Computed values

monoclinic Ba2 Cu5 S6 Y1 in C2/m, p-type transport by HSE06+SOC → Seebeck coefficient at 900 K (doping 1e+18 per cm³) 687 μV/K, Seebeck coefficient at 900 K (doping 1e+19 per cm³) 489 μV/K, Seebeck coefficient at 900 K (doping 1e+20 per cm³) 297 μV/K, Seebeck coefficient at 900 K (doping 1e+21 per cm³) 132 μV/K
monoclinic Al1 Bi1 S3 in P2_1/c, conduction electrons by r2SCAN+SOC → Seebeck coefficient at 900 K (doping 1e+18 per cm³) -749 μV/K, Seebeck coefficient at 900 K (doping 1e+19 per cm³) -550 μV/K, Seebeck coefficient at 900 K (doping 1e+20 per cm³) -352 μV/K, Seebeck coefficient at 900 K (doping 1e+21 per cm³) -152 μV/K
monoclinic P6 Pt4 Sr1 in C2/c, conduction electrons by r2SCAN+SOC (remark: The undoped crystal's own electrons and holes change the coefficient by 10 μV/K or more up to 10¹⁸ per cm³ at 600 K and up to 10¹⁹ at 900 K, and the second set's often at heavier doping and lower temperature too. Those values hang on the gap, and on giving electrons and holes the same relaxation time. r2SCAN usually makes a gap too narrow. HSE06 gives these bands a gap of 0.84 eV) → Seebeck coefficient at 900 K (doping 1e+18 per cm³) -156 μV/K, Seebeck coefficient at 900 K (doping 1e+19 per cm³) -320 μV/K, Seebeck coefficient at 900 K (doping 1e+20 per cm³) -205 μV/K, Seebeck coefficient at 900 K (doping 1e+21 per cm³) -71 μV/K
trigonal Ge1 Hg1 Se1 in P3m1, p-type transport by HSE06+SOC → Seebeck coefficient at 900 K (doping 1e+18 per cm³) -46 μV/K, Seebeck coefficient at 900 K (doping 1e+19 per cm³) 8 μV/K, Seebeck coefficient at 900 K (doping 1e+20 per cm³) 165 μV/K, Seebeck coefficient at 900 K (doping 1e+21 per cm³) 57 μV/K
monoclinic CaGe2O5, p-type transport by HSE06+SOC → Seebeck coefficient at 900 K (doping 1e+18 per cm³) 814 μV/K, Seebeck coefficient at 900 K (doping 1e+19 per cm³) 615 μV/K, Seebeck coefficient at 900 K (doping 1e+20 per cm³) 417 μV/K, Seebeck coefficient at 900 K (doping 1e+21 per cm³) 218 μV/K
cubic BaZrO3 in Pm-3m, electrons by r2SCAN+SOC → Seebeck coefficient at 900 K (doping 1e+18 per cm³) -697 μV/K, Seebeck coefficient at 900 K (doping 1e+19 per cm³) -499 μV/K, Seebeck coefficient at 900 K (doping 1e+20 per cm³) -305 μV/K, Seebeck coefficient at 900 K (doping 1e+21 per cm³) -136 μV/K
monoclinic Ca2 O8 Sn3 in C2/m, conduction electrons by r2SCAN+SOC → Seebeck coefficient at 900 K (doping 1e+18 per cm³) -512 μV/K, Seebeck coefficient at 900 K (doping 1e+19 per cm³) -316 μV/K, Seebeck coefficient at 900 K (doping 1e+20 per cm³) -139 μV/K
AgRh(SO4)2 in C2/m, holes by r2SCAN+SOC → Seebeck coefficient at 900 K (doping 1e+18 per cm³) 774 μV/K, Seebeck coefficient at 900 K (doping 1e+19 per cm³) 584 μV/K, Seebeck coefficient at 900 K (doping 1e+20 per cm³) 386 μV/K, Seebeck coefficient at 900 K (doping 1e+21 per cm³) 187 μV/K
monoclinic Au2 S2 Sb1 in C2/m, p-type transport by HSE06+SOC → Seebeck coefficient at 900 K (doping 1e+18 per cm³) 658 μV/K, Seebeck coefficient at 900 K (doping 1e+19 per cm³) 548 μV/K, Seebeck coefficient at 900 K (doping 1e+20 per cm³) 354 μV/K, Seebeck coefficient at 900 K (doping 1e+21 per cm³) 171 μV/K
trigonal C6 K2 N6 Pt1 in P-31m, conduction electrons by r2SCAN+SOC (remark: The electrons are so heavy that they may hop rather than move in bands, which the calculation assumes) → Seebeck coefficient at 900 K (doping 1e+18 per cm³) -799 μV/K, Seebeck coefficient at 900 K (doping 1e+19 per cm³) -600 μV/K, Seebeck coefficient at 900 K (doping 1e+20 per cm³) -401 μV/K, Seebeck coefficient at 900 K (doping 1e+21 per cm³) -197 μV/K
Sr2PbO4-type Cd2SnO4, conduction electrons by r2SCAN+SOC → Seebeck coefficient at 900 K (doping 1e+18 per cm³) -420 μV/K, Seebeck coefficient at 900 K (doping 1e+19 per cm³) -231 μV/K, Seebeck coefficient at 900 K (doping 1e+20 per cm³) -83 μV/K
orthorhombic Ge1 S1 Se3 Zr1 in Cmc2_1, p-type transport by HSE06+SOC → Seebeck coefficient at 900 K (doping 1e+18 per cm³) 573 μV/K, Seebeck coefficient at 900 K (doping 1e+19 per cm³) 378 μV/K, Seebeck coefficient at 900 K (doping 1e+20 per cm³) 193 μV/K, Seebeck coefficient at 900 K (doping 1e+21 per cm³) 65 μV/K
rhombohedral BaTiO3, p-type transport by HSE06+SOC → Seebeck coefficient at 900 K (doping 1e+18 per cm³) 853 μV/K, Seebeck coefficient at 900 K (doping 1e+19 per cm³) 655 μV/K, Seebeck coefficient at 900 K (doping 1e+20 per cm³) 457 μV/K, Seebeck coefficient at 900 K (doping 1e+21 per cm³) 259 μV/K
rhombohedral Sb2 Se1 Te2 in R3m, conduction electrons by r2SCAN+SOC (remark: The undoped crystal's own electrons and holes change the coefficient by 10 μV/K or more up to 10¹⁸ per cm³ at 300 K, up to 10¹⁹ at 600 K and up to 10²⁰ at 900 K, and the second set's often at heavier doping and lower temperature too. Those values, of which some even have their sign reversed, hang on the gap, and on giving electrons and holes the same relaxation time. r2SCAN usually makes a gap too narrow. HSE06 gives these bands a gap of 0.28 eV) → Seebeck coefficient at 900 K (doping 1e+18 per cm³) 2 μV/K, Seebeck coefficient at 900 K (doping 1e+19 per cm³) -70 μV/K, Seebeck coefficient at 900 K (doping 1e+20 per cm³) -202 μV/K, Seebeck coefficient at 900 K (doping 1e+21 per cm³) -118 μV/K
Sr2Sb in I4/mmm, holes by r2SCAN+SOC (remark: The undoped crystal's own electrons and holes change the coefficient by 10 μV/K or more up to 10²⁰ per cm³ at 300 K, up to 10²¹ at 600 K and up to 10²¹ at 900 K, and the second set's often at heavier doping and lower temperature too. Those values, of which some even have their sign reversed, hang on the overlap, and on giving electrons and holes the same relaxation time. r2SCAN can close a real gap. HSE06 gives these bands no gap) → Seebeck coefficient at 900 K (doping 1e+18 per cm³) -12 μV/K, Seebeck coefficient at 900 K (doping 1e+19 per cm³) -12 μV/K, Seebeck coefficient at 900 K (doping 1e+20 per cm³) -8 μV/K, Seebeck coefficient at 900 K (doping 1e+21 per cm³) 12 μV/K
LaOBr in P4/nmm, electrons by HSE06+SOC → Seebeck coefficient at 900 K (doping 1e+18 per cm³) -577 μV/K, Seebeck coefficient at 900 K (doping 1e+19 per cm³) -380 μV/K, Seebeck coefficient at 900 K (doping 1e+20 per cm³) -193 μV/K, Seebeck coefficient at 900 K (doping 1e+21 per cm³) -45 μV/K
Na2AgAs in Cmcm, electrons by r2SCAN+SOC (remark: The undoped crystal's own electrons and holes change the coefficient by 10 μV/K or more up to 10¹⁸ per cm³ at 900 K, and the second set's often at heavier doping and lower temperature too. Those values hang on the gap, and on giving electrons and holes the same relaxation time. r2SCAN usually makes a gap too narrow. HSE06 gives these bands a gap of 1.22 eV) → Seebeck coefficient at 900 K (doping 1e+18 per cm³) -576 μV/K, Seebeck coefficient at 900 K (doping 1e+19 per cm³) -416 μV/K, Seebeck coefficient at 900 K (doping 1e+20 per cm³) -230 μV/K, Seebeck coefficient at 900 K (doping 1e+21 per cm³) -92 μV/K
trigonal Ba2 Br1 H3 in P-3m1, p-type transport by HSE06+SOC → Seebeck coefficient at 900 K (doping 1e+18 per cm³) 589 μV/K, Seebeck coefficient at 900 K (doping 1e+19 per cm³) 391 μV/K, Seebeck coefficient at 900 K (doping 1e+20 per cm³) 194 μV/K, Seebeck coefficient at 900 K (doping 1e+21 per cm³) 37 μV/K
rhombohedral Al1 Bi1 Cd1 Te1 in R3m, p-type transport by r2SCAN+SOC (remark: The undoped crystal's own electrons and holes change the coefficient by 10 μV/K or more up to 10¹⁸ per cm³ at 300 K, up to 10¹⁹ at 600 K and up to 10¹⁹ at 900 K, and the second set's often at heavier doping and lower temperature too. Those values, of which some even have their sign reversed, hang on the gap, and on giving electrons and holes the same relaxation time. r2SCAN can close a real gap. HSE06 gives these bands a gap of 0.08 eV) → Seebeck coefficient at 900 K (doping 1e+18 per cm³) -33 μV/K, Seebeck coefficient at 900 K (doping 1e+19 per cm³) 122 μV/K, Seebeck coefficient at 900 K (doping 1e+20 per cm³) 150 μV/K
orthorhombic Nb1 Rh1 Si1 in Pnma, p-type transport by HSE06+SOC → Seebeck coefficient at 900 K (doping 1e+18 per cm³) 8 μV/K, Seebeck coefficient at 900 K (doping 1e+19 per cm³) 8 μV/K, Seebeck coefficient at 900 K (doping 1e+20 per cm³) 9 μV/K, Seebeck coefficient at 900 K (doping 1e+21 per cm³) 20 μV/K
β′-As2Te3, p-type transport by r2SCAN+SOC (remark: The undoped crystal's own electrons and holes change the coefficient by 10 μV/K or more up to 10¹⁹ per cm³ at 600 K and up to 10²⁰ at 900 K, and the second set's often at heavier doping and lower temperature too. Those values, of which some even have their sign reversed, hang on the gap, and on giving electrons and holes the same relaxation time. r2SCAN usually makes a gap too narrow. In the DFT code and without spin-orbit coupling, HSE06 gives these bands a gap of 0.62 eV) → Seebeck coefficient at 900 K (doping 1e+18 per cm³) -5 μV/K, Seebeck coefficient at 900 K (doping 1e+19 per cm³) 64 μV/K, Seebeck coefficient at 900 K (doping 1e+20 per cm³) 234 μV/K, Seebeck coefficient at 900 K (doping 1e+21 per cm³) 113 μV/K
pyrochlore La2Ti2O7, conduction electrons by r2SCAN+SOC → Seebeck coefficient at 900 K (doping 1e+18 per cm³) -818 μV/K, Seebeck coefficient at 900 K (doping 1e+19 per cm³) -620 μV/K, Seebeck coefficient at 900 K (doping 1e+20 per cm³) -423 μV/K, Seebeck coefficient at 900 K (doping 1e+21 per cm³) -238 μV/K
monoclinic Ag3 F7 Hf1 in Cm, p-type transport by HSE06+SOC (remark: The holes are so heavy that they may hop rather than move in bands, which the calculation assumes) → Seebeck coefficient at 900 K (doping 1e+18 per cm³) 878 μV/K, Seebeck coefficient at 900 K (doping 1e+19 per cm³) 680 μV/K, Seebeck coefficient at 900 K (doping 1e+20 per cm³) 482 μV/K, Seebeck coefficient at 900 K (doping 1e+21 per cm³) 282 μV/K
perovskite YGaO3, conduction electrons by HSE06+SOC → Seebeck coefficient at 900 K (doping 1e+18 per cm³) -534 μV/K, Seebeck coefficient at 900 K (doping 1e+19 per cm³) -337 μV/K, Seebeck coefficient at 900 K (doping 1e+20 per cm³) -156 μV/K
BiGa2BO6 in C2/c, electrons by r2SCAN+SOC → Seebeck coefficient at 900 K (doping 1e+18 per cm³) -756 μV/K, Seebeck coefficient at 900 K (doping 1e+19 per cm³) -558 μV/K, Seebeck coefficient at 900 K (doping 1e+20 per cm³) -359 μV/K, Seebeck coefficient at 900 K (doping 1e+21 per cm³) -160 μV/K
V2WO8 in Cm, holes by r2SCAN+SOC → Seebeck coefficient at 900 K (doping 1e+18 per cm³) 801 μV/K, Seebeck coefficient at 900 K (doping 1e+19 per cm³) 605 μV/K, Seebeck coefficient at 900 K (doping 1e+20 per cm³) 407 μV/K, Seebeck coefficient at 900 K (doping 1e+21 per cm³) 218 μV/K
monoclinic Bi1 F3 N2 in P2_1/m, p-type transport by HSE06+SOC → Seebeck coefficient at 900 K (doping 1e+18 per cm³) 788 μV/K, Seebeck coefficient at 900 K (doping 1e+19 per cm³) 590 μV/K, Seebeck coefficient at 900 K (doping 1e+20 per cm³) 391 μV/K, Seebeck coefficient at 900 K (doping 1e+21 per cm³) 190 μV/K
cubic Au1 Li1 Mg1 Sn1 in F-43m, conduction electrons by r2SCAN+SOC (remark: The undoped crystal's own electrons and holes change the coefficient by 10 μV/K or more up to 10²¹ per cm³ at 300 K, up to 10²¹ at 600 K and up to 10²¹ at 900 K, and the second set's often at heavier doping and lower temperature too. Those values hang on the overlap, and on giving electrons and holes the same relaxation time. r2SCAN can close a real gap. HSE06 gives these bands no gap) → Seebeck coefficient at 900 K (doping 1e+18 per cm³) -2 μV/K, Seebeck coefficient at 900 K (doping 1e+19 per cm³) -3 μV/K, Seebeck coefficient at 900 K (doping 1e+20 per cm³) -3 μV/K, Seebeck coefficient at 900 K (doping 1e+21 per cm³) -12 μV/K
cubic Ni1 Si64 in P-43m, conduction electrons by r2SCAN+SOC (remark: The undoped crystal's own electrons and holes change the coefficient by 10 μV/K or more up to 10¹⁸ per cm³ at 600 K and up to 10¹⁹ at 900 K, and the second set's often at heavier doping and lower temperature too. Those values hang on the gap, and on giving electrons and holes the same relaxation time. HSE06 gives these bands a gap of 0.98 eV) → Seebeck coefficient at 900 K (doping 1e+18 per cm³) -106 μV/K, Seebeck coefficient at 900 K (doping 1e+19 per cm³) -296 μV/K, Seebeck coefficient at 900 K (doping 1e+20 per cm³) -224 μV/K, Seebeck coefficient at 900 K (doping 1e+21 per cm³) -101 μV/K
cubic O3 W1 in Pm-3m, conduction electrons by HSE06+SOC → Seebeck coefficient at 900 K (doping 1e+18 per cm³) -647 μV/K, Seebeck coefficient at 900 K (doping 1e+19 per cm³) -451 μV/K, Seebeck coefficient at 900 K (doping 1e+20 per cm³) -267 μV/K, Seebeck coefficient at 900 K (doping 1e+21 per cm³) -106 μV/K
tetragonal Pb1 Sn1 Te2 in P4/mmm, conduction electrons by HSE06+SOC → Seebeck coefficient at 900 K (doping 1e+18 per cm³) 19 μV/K, Seebeck coefficient at 900 K (doping 1e+19 per cm³) -13 μV/K, Seebeck coefficient at 900 K (doping 1e+20 per cm³) -108 μV/K
hexagonal H1 Se1 Y1 in P-6m2, p-type transport by r2SCAN+SOC → Seebeck coefficient at 900 K (doping 1e+18 per cm³) 498 μV/K, Seebeck coefficient at 900 K (doping 1e+19 per cm³) 304 μV/K, Seebeck coefficient at 900 K (doping 1e+20 per cm³) 135 μV/K